## Ag2HgGeSTe3 (Cm), Cl substituting for S, 1 in 4
DFT (LDA) results
remark: doubtful: it includes the strain energy of another functional's geometry
energy of substitution: 0.05 eV

## SiSn (C2, monoclinic), Bi incorporated on the Sn sublattice (Bi_Sn) (site 3 of 5), 1 in 15
SevenNet-l3i5 (machine-learned potential) results
energy of substitution: 0.52 eV

## Al₅PtIr₄ (P4/mmm, tetragonal), Ge incorporated on the Al sublattice (Ge_Al) (next to 8 Ir), 1 in 20
DFT (r2SCAN) results
energy of substitution: 2.44 eV

## CdRh2O4 (I41/amd), Pt substituting for Rh, 1 in 8
DFT (r2SCAN) results
remark: doubtful
energy of substitution: 2.07 eV

## Cr (Pm-3n, cubic), substitutional Zr (Zr_Cr) (12-fold site), 1 in 32
DFT (r2SCAN) results
energy of substitution: 2.48 eV

## In₂NiY (Cmcm, orthorhombic), Zn incorporated on the Ni sublattice (Zn_Ni), 1 in 8
hybrid DFT (HSE06) results
energy of substitution: 0.47 eV

## alpha-MoB2 (P6/mmm), Cl substituting for B, 1 in 16
TPSS results
remark: doubtful: it includes the strain energy of another functional's geometry
energy of substitution: 5.29 eV

## PbSe2 (I4/mcm), Ir substituting for Pb, 1 in 8
rev-vdW-DF2 results
energy of substitution: 2.32 eV

## beta-Si3N4 (P63/m), Pd substituting for Si, 1 in 18
hybrid DFT (HSE06) results
energy of substitution: 9.17 eV

## Al₂Ga₂As₃Sb (Cm, monoclinic), Te incorporated on the Sb sublattice (Te_Sb) (site 2 of 2), 1 in 6
PET-OMat-S (machine-learned potential) results
energy of substitution: -0.16 eV

## PtSbSe (P3m1), Mo substituting for Sb, 1 in 9
PET-OMAD-S (machine-learned potential) results
energy of substitution: 1.73 eV

## antifluorite Li₂O, Si incorporated on the O sublattice (Si_O), 1 in 16
DFT (r2SCAN) results
energy of substitution: 11.21 eV

## ZnBa₂O₃ (C2/c, monoclinic), S incorporated on the O sublattice (S_O) (site 3 of 4), 1 in 12
hybrid DFT (HSE06) results
energy of substitution: 1.61 eV

## beta-MoGe₂ (I4/mmm, tetragonal), Sn incorporated on the Ge sublattice (Sn_Ge), 1 in 18
r²SCAN+SOC results
remark: doubtful: it includes the strain energy of another functional's geometry
energy of substitution: 0.80 eV

## BiAu₅Mg (P4/mmm, tetragonal), Ag incorporated on the Au sublattice (Ag_Au) (12-fold site), 1 in 20
OFR2 results
remark: doubtful: it includes the strain energy of another functional's geometry
energy of substitution: 0.17 eV

## delta-Sb₂Te, S incorporated on the Te sublattice (S_Te) (3-fold site), 1 in 12
DFT (LDA) results
remark: doubtful: it includes the strain energy of another functional's geometry
energy of substitution: -0.14 eV

## BaAu2SnS4 (C2221), In substituting for Sn, 1 in 4
optB88-vdW results
energy of substitution: 0.05 eV

## FeSi-type RuSi, Br incorporated on the Ru sublattice (Br_Ru), 1 in 16
DFT (PBEsol) results
energy of substitution: 5.24 eV

## In4Ga3As3Sb4 (P1), Se substituting for As (next to 4 In), 1 in 6
PET-MAD-S 1.6 (machine-learned potential) results
energy of substitution: -0.36 eV

## MoBaO₄ (C2/c, monoclinic), Si incorporated on the Mo sublattice (Si_Mo), 1 in 4
DFT (LDA) results
remark: doubtful: it includes the strain energy of another functional's geometry
energy of substitution: 3.14 eV

## IrKS₂ (R3m, rhombohedral), Sb incorporated on the S sublattice (Sb_S) (site 1 of 2), 1 in 14
DFT (r2SCAN) results
energy of substitution: 2.41 eV

## Ag4Zn (C2/m), Li substituting for Ag (next to 8 Ag and 4 Zn), 1 in 28
DFT (PBEsol) results
energy of substitution: -0.49 eV

## RhKTe₂ (R3m, rhombohedral), Mn incorporated on the Rh sublattice (Mn_Rh), 1 in 7
hybrid DFT (HSE06) results
remark: doubtful: it includes the strain energy of another functional's geometry
energy of substitution: 0.65 eV

## Zn₇S₃Se₄ (R3m, rhombohedral), Cl incorporated on the Se sublattice (Cl_Se) (site 2 of 4), 1 in 12
MACE-MPA-0 (machine-learned potential) results
energy of substitution: 0.08 eV